[LDA] GaTe (gallium telluride), 2D form: electron affinity χ = 4.1 eV
[r2SCAN+rVV10] BiSbSTe2, 2D form, 180°-twisted bilayer, Te-on-Te stacking (remark: doubtful): electron affinity χ = 4.2 eV
[HSE06] Cd2AsBr, 2D form, 180°-twisted bilayer, Cd-on-Cd stacking (remark: doubtful): electron affinity χ = 4.6 eV
[PBE+SOC] MoSe2 (molybdenum selenide), 2D form, 2L, θ = 180°, Se atop Mo: electron affinity χ = 3.9 eV